Simulation summary

formula  system  functional  remark  result
Fm-3m Cu(111) on P-31m BaSb2O6(11-20)  -  r2SCAN+rVV10  this method failed a lab check: work of separation  work of separation 1.53 J/m²
P substituting for Ge at the PtGe<sub>2</sub>(100)/Ge(001) interface  1.55×10¹⁴ per cm²  HSE06  the Fermi level reaches a band edge; a lone dopant may differ; an idealized interface; the same calculation in r2SCAN failed its lab check  electron barrier 0.79 eV; hole barrier -0.04 eV
film of Pnnm RuAs<sub>2</sub> (001) on P6<sub>3</sub>mc ZnO (10-10)  -  r2SCAN+rVV10 with HSE06 band edges  -  valence offset (film less substrate) 2.04 eV; conduction offset (film less substrate) 0.51 eV
F-43m AlP(110) on Fm-3m Ba2MgWO6(110)  -  r2SCAN+rVV10  -  work of separation 1.05 J/m²; shortest distance across 1.79 Å; interface dipole 1.70 eV